| Compound | Symmetry | Case | Functional | Remark | Formation energy [eV] |
|---|---|---|---|---|---|
| Mo2AlW3N6 | Cm, #8 | neutral vacancy on the molybdenum sublattice (site 2 of 2), 36-atom simulation cell, with respect to the elemental phases | DFT-PBE | - | -0.12 |
| Al4LiNa3O8 | C2, #5 | neutral vacancy on the aluminum sublattice (site 1 of 3), 32-atom simulation cell, with respect to the elemental phases | DFT-PBEsol | - | 12.61 |
| MoWTiC2 | R3m, #160 | neutral vacancy on the carbon sublattice (next to 3 Mo and 3 W), 35-atom simulation cell, with respect to the elemental phases | SCAN | doubtful: it includes the strain energy of another functional's geometry | -0.95 |
| PdPtSi2 | Pmn2_1, #31 | neutral vacancy on the silicon sublattice (site 2 of 2), +1.6% biaxial strain in the (001) plane of the ordered structure, 32-atom supercell, referenced to the pure elements | PET-MAD-S 1.6 (machine-learned potential) | - | 1.06 |
| AlGa2InSb4 | Pmm2, #25 | neutral aluminum-on-gallium antisite defect (site 1 of 2), biaxially strained by -2.25% in the (100) plane (tetragonal {100}), cell of 32 atoms, relative to the elemental phases | PET-OMat-S (machine-learned potential) | - | 0.00 |
| NiAl3 | Cmmm | neutral Al vacancy (next to 8 Al and 4 Ni), 32-atom cell, Ni-rich | DFT-PBE | doubtful | 0.64 |
| BaK2Si4 | Ima2, #46 | neutral vacancy on the potassium sublattice (10-fold site), 28-atom simulation cell, with respect to the elemental phases | DFT-r2SCAN | - | 1.51 |
| SiSn | Cm, #8 | neutral vacancy on the silicon sublattice (site 2 of 5), Sn-rich environment, 30 atoms per supercell | PET-OMAD-S (machine-learned potential) | - | 2.02 |